Simulation summary

crystal & case & functional & remark & ruthenium 3d5/2 core-electron binding energy shift (ΔCEBE) from the same level in the substrate [eV] & Ru 3d5/2 CLS in the initial-state approximation, relative to the substrate peak [eV] & Ru 3d5/2 final-state shift vs. the substrate line [eV] \\
\hline
bare (110) face of RuAl & surface Ru atom (bonded to H, 6 Al and 4 Ru, and to Al of the adsorbate; 0.1 Å above the adsorbate-free surface's top heavy atom) beside reacted AlHMe2 (split into C2H6Al (on Ru) and H (on Ru)), adsorbate coverage of 1.00 per nm² & r2SCAN ΔSCF on r2SCAN+rVV10 geometries & its lab check passed, but had no case like this; other products may be lower & 0.09 & 0.06 & 0.03 \\